UAl2 (Fd-3m), +3% uniaxial strain along [001] by r²SCAN → DOS within ~0.2 eV of E_F 1.432 states/eV per atom, spin polarization near E_F 63.09 %, maximum atom-resolved spin moment 2.565 Bohr magnetons, energy difference ΔE with respect to the unstrained lattice 8.583 meV per atom, σ (uniaxial, tension positive) 4.839 GPa
tetragonal RuPtAg2Al4 (P4mm) by GGA-PBEsol → DOS within ~0.2 eV of E_F 0.217 states/eV per atom, modulus of rigidity (Hill average) 58.85 GPa, aggregate Young's modulus Y (VRH) 155.8 GPa, elastic constant C11 207.8 GPa, elastic constant C12 139.4 GPa, elastic constant C13 115.2 GPa
cubic BiNiO3 (Pm-3m) by WC → enthalpy of formation -0.9 eV per atom
Hf3Pb (Pm-3m) by AM05 → DOS within ~0.2 eV of E_F 0.986 states/eV per atom, average electron speed at the Fermi level 2.993 10⁵ m/s
orthorhombic TiMoAl6 (Cmme), pressure: 8 GPa by r²SCAN → DOS within ~0.4 eV of E_F 0.240 states/eV per atom
triclinic C7H7BrN2S (P-1), pressure: 1 GPa by HSE06+D3 → computed min. direct gap 4.392 eV
tetragonal Ti8LiPdZn2 (I4/mmm) by r²SCAN → enthalpy of formation -0.2 eV per atom
Zr2TiPtS8 (P2/m), +3.6% uniaxial strain along [010] by rev-vdW-DF2 → cell volume per atom 21 Å³/atom
hexagonal Nb3GeO6 (P6322) by r²SCAN → cell volume per atom 13 Å³/atom
triclinic C10H16O5 (P1), pressure: 0.5 GPa by rVV10 (remark: doubtful) → lattice constant b 6.595 Å
tetragonal TiNbN (P4/nmm) by r²SCAN → enthalpy of formation -1.2 eV per atom
cubic PtZn7 (Fm-3m) by GGA-PBEsol → K_0 125 GPa
cubic Ga4AsBi3 (P-43m) by r²SCAN → cell volume per atom 29 Å³/atom
rhombohedral AuNbN2 (R-3m) by SCAN (remark: doubtful: the gap is so narrow that the bands may be inverted) → reciprocal of the direction-averaged inverse hole effective mass 0.079 m₀
orthorhombic ordered Mg0.25Zn0.75Se0.5Te0.5 (Cmm2) by mBJ (remark: doubtful) → k at 589 nm 0.001
FeIr2 (P-3m1), spins parallel by BEEF-vdW → maximum atom-resolved spin moment 2.633 Bohr magnetons